Simulation summary

Crystal; Space group; System; Functional; Remark; Result
C; Fd-3m; Al on C's site next to S on C's site, charge -1, atom: Al with 3 C at 1.74 to 1.75 Å and 1 S at 1.99 Å, part of the defect; PBEsol ΔSCF on r²SCAN geometries; "such values missed their lab check, which had only other elements; one k-point can split like atoms by about 0.3 eV"; Al 2p binding energy minus that of aluminum substituting for carbon in charge state -1 0.61 eV
polar-oriented Al0.25Ga0.75N with Si3N4 overlayers; -; "Al atom (bonded to 3 N at 1.87 to 1.88 Å and 1 Se at 2.38 Å; bonded to the added Se; 1.0 Å into the Al0.25Ga0.75N from the interface at the metal face (0001) of Al0.25Ga0.75N) at an N dangling bond (backed by two Si and one Al) with Se in place of the N (charge 0; 1.4 Å into the amorphous Si3N4 from the interface at the metal face (0001) of Al0.25Ga0.75N) in a stack"; PBEsol ΔSCF on HSE06 geometries; "atoms' shifts narrowly missed their lab check; one small model of the interface; the frozen core made Al's shifts 12% off in test molecules"; "Al 2p BE shift (reference: mean line position inside defect-free Al0.25Ga0.75N) -0.02 eV; initial-state contribution to the Al 2p core-level shift relative to the mean line position inside defect-free Al0.25Ga0.75N 0.13 eV; final-state shift ΔE_fin(Al 2p) relative to the defect-free Al0.25Ga0.75N interior mean -0.15 eV"
all-amorphous HfO2-on-Al2O3 stack; -; "Al atom (bonded to 3 O at 1.78 to 1.80 Å and 1 Al at 2.70 Å; 1.5 Å from the defect's centre; 5.6 Å into the amorphous Al2O3 from the interface) at an O vacancy (charge 0; 4.2 Å into the amorphous Al2O3 from the interface) in a stack"; PBEsol ΔSCF on HSE06 geometries; "atoms' shifts narrowly missed their lab check; one small model of the interface; the frozen core made Al's shifts 12% off in test molecules"; "Al 2p core-level shift (CLS) referenced to the same atom in the defect-free cell -0.73 eV; ΔE_B^initial(Al 2p) vs. the same atom without the defect -0.14 eV; core-hole screening contribution to the Al 2p shift with respect to the same atom in the absence of the defect -0.59 eV"
Al2O3/4H-SiC(0001) interface; -; "Al atom (bonded to 2 O at 1.77 to 1.78 Å and 1 C at 1.97 Å; 1.9 Å from the defect's centre; 1.1 Å into the amorphous Al2O3 from the interface at the C face (000-1) of 4H-SiC) at an O vacancy (charge 0; 1.8 Å into the amorphous Al2O3 from the interface at the C face (000-1) of 4H-SiC) in a stack"; HSE06 ΔSCF; "atoms' shifts narrowly missed their lab check; one small model of the interface; the frozen core made Al's shifts 12% off in test molecules"; Al 2p core-level shift (CLS) referenced to the same atom in the defect-free cell -0.29 eV
rhombohedral lanthanum aluminate; -; Sr-on-La substitution, charge -1, atom: Al with 6 O at 1.89 to 1.92 Å, 3.3 Å from the defect; PBEsol ΔSCF on r²SCAN geometries; such values missed their lab check, which had only other elements; Al 2p BE shift vs. pristine crystal -0.09 eV
polar-oriented Al0.25Ga0.75N with SiO2 overlayers; -; "Al atom (bonded to 1 O at 1.80 Å and 3 N at 1.85 to 1.88 Å; bonded to the added O; 1.5 Å into the Al0.25Ga0.75N from the interface at the N face (000-1) of Al0.25Ga0.75N) at an N dangling bond (backed by two Ga and one Al) with O in place of the N (charge 0; 1.1 Å into the Al0.25Ga0.75N from the interface at the N face (000-1) of Al0.25Ga0.75N) in a stack"; HSE06 ΔSCF; "atoms' shifts narrowly missed their lab check; one small model of the interface; the frozen core made Al's shifts 12% off in test molecules"; Al 2p BE shift (reference: mean line position inside defect-free Al0.25Ga0.75N) 0.16 eV
all-amorphous Al2O3-on-SiO2 stack; -; "Al atom (bonded to 1 H at 1.68 Å and 4 O at 1.78 to 1.96 Å; bonded to the added H; 1.6 Å into the amorphous Al2O3 from the interface) at interstitial H (charge -1; 2.2 Å into the amorphous Al2O3 from the interface) in a stack"; r²SCAN ΔSCF on HSE06 geometries; "atoms' shifts narrowly missed their lab check; one small model of the interface; includes a wider rearrangement of the stack; the frozen core made Al's shifts 12% off in test molecules"; ΔBE(Al 2p) vs. the interior mean of defect-free amorphous Al2O3 -0.19 eV
Al2O3 on As-terminated In0.5Ga0.5As(001); -; "Al atom (bonded to 2 O at 1.70 to 1.85 Å and 2 As at 2.43 to 2.52 Å; 2.1 Å from the defect's centre; 0.9 Å into the amorphous Al2O3 from the interface) at an O vacancy (charge 0; 1.0 Å into the amorphous Al2O3 from the interface) in a stack"; r²SCAN ΔSCF on HSE06 geometries; "atoms' shifts narrowly missed their lab check; one small model of the interface; the alloy is an ordered stand-in; includes a wider rearrangement of the stack; the frozen core made Al's shifts 12% off in test molecules"; ΔBE(Al 2p) vs. the interior mean of defect-free amorphous Al2O3 -1.70 eV